DFT results

crystal & case & theory & remark & result \\
\hline
CF2 on Mo(110) & - & optB88-vdW//rev-vdW-DF2 & the same calculation in rev-vdW-DF2 missed its lab check; some starts fell apart, so it may be short-lived & E_f [HF(g)/CH4(g)/H2(g) reference] 2.07 eV \\
Cl_i in a-InGaZnO4 (quench rate 270 K/ps) & at a site where it rests at charge -1 as a chloride ion, with Cl bonded to Zn at 2.47 Å, Zn at 2.52 Å, Ga at 2.53 Å, Fermi level at the conduction band minimum, against ½Cl2 & HSE06 (relaxed in HSE06) & a learned potential made the glass; not checked against measurements; one site in one model & formation energy of the defect in the -1 charge state -0.52 eV \\